Calculated properties

## SiO2 on Si(001) (model 2), Si atom (bonded to 1 O at 1.66 Å, 1 N at 1.70 Å and 2 Si at 2.35 to 2.37 Å; bonded to the added N; 2.7 Å into the Si from the interface) at a regular Si-Si bond with added NH (charge 0; 1.4 Å into the Si from the interface) in a stack
r2SCAN ΔSCF on HSE06 geometries results
remark: atoms' shifts narrowly missed their lab check; one small model of the interface; the frozen core made Si's shifts 12% too large in test molecules
change in the same atom's Si 2p binding energy on introducing the defect: 0.36 eV

## SiO2 on 4H-SiC(11-20), Si atom (bonded to 1 F at 1.60 Å and 3 C at 1.83 to 1.86 Å; bonded to the added F; 0.9 Å into the 4H-SiC from the interface) at a Si dangling bond (backed by three C) with added F (charge 0; 0.2 Å into the 4H-SiC from the interface) in a stack
HSE06 ΔSCF results
remark: atoms' shifts narrowly missed their lab check; one small model of the interface; the frozen core made Si's shifts 12% too large in test molecules
Si 2p binding energy shift with respect to the average in the interior of defect-free 4H-SiC: 0.74 eV

## SiO2 on strained Si0.75Ge0.25(001) lattice-matched in plane to Si, Si atom (bonded to 3 Si at 2.36 to 2.38 Å and 1 Ge at 2.38 Å; 2.6 Å from the defect's centre; 3.2 Å into the Si0.75Ge0.25 from the interface) at interstitial H (charge -1; 3.4 Å into the Si0.75Ge0.25 from the interface) in a stack
PBEsol ΔSCF on HSE06 geometries results
remark: atoms' shifts narrowly missed their lab check; one small model of the interface; the alloy is an ordered stand-in; the frozen core made Si's shifts 12% too large in test molecules
Si 2p CLS vs. the mean BE in the defect-free Si0.75Ge0.25 interior: -0.30 eV
initial-state contribution to the Si 2p core-level shift relative to the mean line position inside defect-free Si0.75Ge0.25: -0.28 eV
screening contribution to the Si 2p core-level shift, referenced to the average inside the Si0.75Ge0.25 without the defect: -0.02 eV

## diamond cubic Si, C-S pair (C_{Si}–S_{Si}), charge 0, atom: Si with 1 S at 2.31 Å and 3 Si at 2.33 to 2.37 Å, 2.3 Å from the defect
PBEsol ΔSCF on r2SCAN geometries results
remark: such values missed their lab check; one k-point can split like atoms by about 0.3 eV; the frozen core may make Si's shifts 10 to 20% too large
Si 2p core-level shift relative to the perfect crystal: 0.74 eV

## Si(001) channel with La-doped HfO2/SiO2 as gate dielectric, Si atom (bonded to 2 O at 1.63 to 1.65 Å and 2 Si at 2.33 to 2.44 Å; 0.4 Å into the Si from the Si/SiO2 interface at the channel's lower face) in a stack
r2SCAN ΔSCF on HSE06 geometries results
remark: atoms' shifts narrowly missed their lab check; one small model of the interface; the frozen core made Si's shifts 12% too large in test molecules
Si 2p core-electron binding energy shift (ΔCEBE), with the average inside the silicon set to zero: 1.85 eV

## α-quartz SiO2, C-on-O substitution (C_{O}), charge +2, atom: Si with 3 O at 1.57 to 1.78 Å and 1 C at 1.93 Å, part of the defect
HSE06 ΔSCF on r2SCAN geometries results
remark: such values missed their lab check; the frozen core may make Si's shifts 10 to 20% too large
Si 2p core-level shift relative to the perfect crystal: 2.39 eV